{"compound": "Fe6Ga6Zr", "space_group": "Immm", "method": "r²SCAN", "zirconium site moment [Bohr magnetons]": -0.16}